First-principles data

With r2SCAN, we obtain for an O atom (bonded to 2 In, 1 Ga and 1 Zn; 3.44 Å from the defect) at an O vacancy holding one H (charge +1; as H on metal; the missing O was bonded to 2 Ga and 1 Zn; nearest metals Ga at 1.9 Å, Zn at 2.4 Å, Ga at 2.9 Å, Ga at 3.0 Å and In at 3.5 Å) in amorphous InGaZnO4 (remark: such values missed their lab check; a learned potential made the glass) a ¹⁷O C_Q of 3.28 MHz and an EFG asymmetry parameter η of 0.66.
With ωB97M-V//r2SCAN+rVV10, we obtain for MeCHO adsorbed on α-cristobalite SiO2(101) with 2.4 OSiMe3 and 2.4 OH per nm² (molecularly adsorbed at 0.61 per nm²) (remark: not checked against measurements; distant slab atoms move, so it may depend on the cell's size; one of several forms of this termination; at best metastable, as a reacted form is lower in r2SCAN+rVV10) a ΔE_ads (negative means binding) of -0.71 eV.